Computed values

We ran HSEsol on Hg23Mg7NaBS32 in Cm, No. 8 and found that its calculated bandgap energy is 1.29 eV.